First-principles data

Formula	Symmetry	Functional	Result
ScZr4N5	I4/m	DFT (r2SCAN)	Sc-site V$_{zz}$ 0.47 ×10²¹ V/m²; Sc quadrupolar asymmetry parameter η$_{Q}$ 0.00; modulus of the scandium nuclear quadrupole coupling e²Qq/h 2.51 MHz; highest pure quadrupole resonance frequency of scandium 0.538 MHz; Zr-site V$_{zz}$ -0.64 ×10²¹ V/m²; Zr quadrupolar asymmetry parameter η$_{Q}$ 0.59
Ca$_{2}$LaMoO$_{6}$	No. 14	r2SCAN+U	Ca-site V$_{zz}$ -3.52 ×10²¹ V/m²; Ca quadrupolar asymmetry parameter η$_{Q}$ 0.88; modulus of the calcium nuclear quadrupole coupling e²Qq/h 3.47 MHz; highest pure quadrupole resonance frequency of calcium 0.681 MHz; La-site V$_{zz}$ -13.5 ×10²¹ V/m²; La quadrupolar asymmetry parameter η$_{Q}$ 0.60
LaY2ScO	P4/mmm	DFT (r2SCAN)	La-site V$_{zz}$ -11.1 ×10²¹ V/m²; La quadrupolar asymmetry parameter η$_{Q}$ 0.18; modulus of the lanthanum nuclear quadrupole coupling e²Qq/h 55.5 MHz; highest pure quadrupole resonance frequency of lanthanum 11.9 MHz; Y-site V$_{zz}$ -7.54 ×10²¹ V/m²; Y quadrupolar asymmetry parameter η$_{Q}$ 0.03
CoPtS$_{4}$	No. 10	r2SCAN+rVV10	Co-site V$_{zz}$ 2.78 ×10²¹ V/m²; Co quadrupolar asymmetry parameter η$_{Q}$ 0.51; modulus of the cobalt nuclear quadrupole coupling e²Qq/h 28.3 MHz; highest pure quadrupole resonance frequency of cobalt 5.90 MHz
C$_{22}$H$_{18}$Cl$_{2}$N$_{2}$Pd	No. 2	r2SCAN+rVV10	N-site V$_{zz}$ -3.97 ×10²¹ V/m²; N quadrupolar asymmetry parameter η$_{Q}$ 0.22; modulus of the nitrogen nuclear quadrupole coupling e²Qq/h 1.96 MHz; highest pure quadrupole resonance frequency of nitrogen 1.58 MHz; Cl-site V$_{zz}$ 18.8 ×10²¹ V/m²; Cl quadrupolar asymmetry parameter η$_{Q}$ 0.11
Sc$_{2}$Ir$_{3}$Si	No. 194	DFT (r2SCAN)	Sc-site V$_{zz}$ 0.40 ×10²¹ V/m²; Sc quadrupolar asymmetry parameter η$_{Q}$ 0.00; modulus of the scandium nuclear quadrupole coupling e²Qq/h 2.15 MHz; highest pure quadrupole resonance frequency of scandium 0.461 MHz; Si-site V$_{zz}$ -2.81 ×10²¹ V/m²; Si quadrupolar asymmetry parameter η$_{Q}$ 0.00
LiSrAgGeS$_{4}$	No. 82	DFT (r2SCAN)	Li-site V$_{zz}$ 0.173 ×10²¹ V/m²; Li quadrupolar asymmetry parameter η$_{Q}$ 0.00; modulus of the lithium nuclear quadrupole coupling e²Qq/h 0.168 MHz; highest pure quadrupole resonance frequency of lithium 0.084 MHz; Ag-site V$_{zz}$ 13.7 ×10²¹ V/m²; Ag quadrupolar asymmetry parameter η$_{Q}$ 0.00
Ca2MgPt2In3	Cm	DFT (r2SCAN)	Mg-site V$_{zz}$ 1.32 ×10²¹ V/m²; Mg quadrupolar asymmetry parameter η$_{Q}$ 0.47; modulus of the magnesium nuclear quadrupole coupling e²Qq/h 6.34 MHz; highest pure quadrupole resonance frequency of magnesium 1.83 MHz
PbLaO$_{2}$Cl	No. 11	DFT (r2SCAN)	Pb-site V$_{zz}$ -22.9 ×10²¹ V/m²; Pb quadrupolar asymmetry parameter η$_{Q}$ 0.64; La-site V$_{zz}$ 7.15 ×10²¹ V/m²; La quadrupolar asymmetry parameter η$_{Q}$ 0.39; modulus of the lanthanum nuclear quadrupole coupling e²Qq/h 35.6 MHz; highest pure quadrupole resonance frequency of lanthanum 7.51 MHz
Rh2MnGe	P4/mmm	DFT (r2SCAN)	Ge-site V$_{zz}$ 2.15 ×10²¹ V/m²; Ge quadrupolar asymmetry parameter η$_{Q}$ 0.00; modulus of the germanium nuclear quadrupole coupling e²Qq/h 10.2 MHz; highest pure quadrupole resonance frequency of germanium 1.70 MHz
Ta$_{4}$NbGeB$_{2}$	No. 140	DFT (r2SCAN)	Ta-site V$_{zz}$ -13.0 ×10²¹ V/m²; Ta quadrupolar asymmetry parameter η$_{Q}$ 0.42; modulus of the tantalum nuclear quadrupole coupling e²Qq/h 994 MHz; highest pure quadrupole resonance frequency of tantalum 209 MHz; Nb-site V$_{zz}$ 8.91 ×10²¹ V/m²; Nb quadrupolar asymmetry parameter η$_{Q}$ 0.00
Bi$_{2}$WO$_{6}$ (bismuth tungstate)	No. 36	DFT (r2SCAN)	Bi-site V$_{zz}$ -47.1 ×10²¹ V/m²; Bi quadrupolar asymmetry parameter η$_{Q}$ 0.24; modulus of the bismuth nuclear quadrupole coupling e²Qq/h 480 MHz; highest pure quadrupole resonance frequency of bismuth 79.7 MHz; W-site V$_{zz}$ -38.2 ×10²¹ V/m²; W quadrupolar asymmetry parameter η$_{Q}$ 0.18
WCo$_{3}$Ni$_{4}$	No. 139	DFT (r2SCAN)	W-site V$_{zz}$ -1.80 ×10²¹ V/m²; W quadrupolar asymmetry parameter η$_{Q}$ 0.00; Ni-site V$_{zz}$ -1.87 ×10²¹ V/m²; Ni quadrupolar asymmetry parameter η$_{Q}$ 0.34; modulus of the nickel nuclear quadrupole coupling e²Qq/h 7.31 MHz; highest pure quadrupole resonance frequency of nickel 3.73 MHz
KPdSn	C2/m	DFT (r2SCAN)	K-site V$_{zz}$ -1.54 ×10²¹ V/m²; K quadrupolar asymmetry parameter η$_{Q}$ 0.38; modulus of the potassium nuclear quadrupole coupling e²Qq/h 2.25 MHz; highest pure quadrupole resonance frequency of potassium 1.15 MHz; Pd-site V$_{zz}$ 6.44 ×10²¹ V/m²; Pd quadrupolar asymmetry parameter η$_{Q}$ 0.46
Ba$_{2}$PdGa$_{2}$	No. 12	DFT (r2SCAN)	Pd-site V$_{zz}$ -6.68 ×10²¹ V/m²; Pd quadrupolar asymmetry parameter η$_{Q}$ 0.31; modulus of the palladium nuclear quadrupole coupling e²Qq/h 107 MHz; highest pure quadrupole resonance frequency of palladium 31.4 MHz
Ca$_{2}$NiPt$_{4}$Ge$_{3}$	No. 115	DFT (r2SCAN)	Ca-site V$_{zz}$ 1.24 ×10²¹ V/m²; Ca quadrupolar asymmetry parameter η$_{Q}$ 0.39; modulus of the calcium nuclear quadrupole coupling e²Qq/h 1.22 MHz; highest pure quadrupole resonance frequency of calcium 0.258 MHz; Ni-site V$_{zz}$ -3.61 ×10²¹ V/m²; Ni quadrupolar asymmetry parameter η$_{Q}$ 0.00
Ca$_{2}$TiSnSi$_{2}$O$_{10}$	No. 2	DFT (r2SCAN)	Ca-site V$_{zz}$ 5.63 ×10²¹ V/m²; Ca quadrupolar asymmetry parameter η$_{Q}$ 0.67; modulus of the calcium nuclear quadrupole coupling e²Qq/h 5.55 MHz; highest pure quadrupole resonance frequency of calcium 1.13 MHz; Ti-site V$_{zz}$ -11.1 ×10²¹ V/m²; Ti quadrupolar asymmetry parameter η$_{Q}$ 0.17
Sr$_{2}$MgPd$_{4}$Si$_{3}$	No. 115	DFT (r2SCAN)	Sr-site V$_{zz}$ 2.18 ×10²¹ V/m²; Sr quadrupolar asymmetry parameter η$_{Q}$ 0.73; modulus of the strontium nuclear quadrupole coupling e²Qq/h 16.1 MHz; highest pure quadrupole resonance frequency of strontium 2.56 MHz; Mg-site V$_{zz}$ 1.08 ×10²¹ V/m²; Mg quadrupolar asymmetry parameter η$_{Q}$ 0.00
Ti$_{2}$Ta$_{2}$Mo$_{3}$	No. 12	DFT (r2SCAN)	Ti-site V$_{zz}$ -0.87 ×10²¹ V/m²; Ti quadrupolar asymmetry parameter η$_{Q}$ 0.12; modulus of the titanium nuclear quadrupole coupling e²Qq/h 5.17 MHz; highest pure quadrupole resonance frequency of titanium 1.11 MHz; Ta-site V$_{zz}$ -3.96 ×10²¹ V/m²; Ta quadrupolar asymmetry parameter η$_{Q}$ 0.44
Zr2Rh3Pd3	Pmmm	DFT (r2SCAN)	Zr-site V$_{zz}$ 0.51 ×10²¹ V/m²; Zr quadrupolar asymmetry parameter η$_{Q}$ 0.75; modulus of the zirconium nuclear quadrupole coupling e²Qq/h 2.15 MHz; highest pure quadrupole resonance frequency of zirconium 0.593 MHz
Rb$_{3}$BiPa$_{2}$O$_{9}$	No. 164	DFT (r2SCAN)	Bi-site V$_{zz}$ 0.45 ×10²¹ V/m²; Bi quadrupolar asymmetry parameter η$_{Q}$ 0.00; modulus of the bismuth nuclear quadrupole coupling e²Qq/h 4.58 MHz; highest pure quadrupole resonance frequency of bismuth 0.763 MHz; Pa-site V$_{zz}$ -0.68 ×10²¹ V/m²; Pa quadrupolar asymmetry parameter η$_{Q}$ 0.00
Sr2BiGeSe5	Cmc21	r2SCAN+rVV10	Bi-site V$_{zz}$ -23.1 ×10²¹ V/m²; Bi quadrupolar asymmetry parameter η$_{Q}$ 0.15; modulus of the bismuth nuclear quadrupole coupling e²Qq/h 236 MHz; highest pure quadrupole resonance frequency of bismuth 39.3 MHz; Ge-site V$_{zz}$ -6.42 ×10²¹ V/m²; Ge quadrupolar asymmetry parameter η$_{Q}$ 0.55
MgV$_{4}$O$_{8}$F$_{4}$	No. 1	r2SCAN+U	Mg-site V$_{zz}$ 1.05 ×10²¹ V/m²; Mg quadrupolar asymmetry parameter η$_{Q}$ 0.28; modulus of the magnesium nuclear quadrupole coupling e²Qq/h 5.07 MHz; highest pure quadrupole resonance frequency of magnesium 1.50 MHz
NbPt$_{9}$In$_{2}$	No. 123	DFT (r2SCAN)	Nb-site V$_{zz}$ 0.27 ×10²¹ V/m²; Nb quadrupolar asymmetry parameter η$_{Q}$ 0.00; modulus of the niobium nuclear quadrupole coupling e²Qq/h 2.08 MHz; highest pure quadrupole resonance frequency of niobium 0.347 MHz; In-site V$_{zz}$ 1.35 ×10²¹ V/m²; In quadrupolar asymmetry parameter η$_{Q}$ 0.00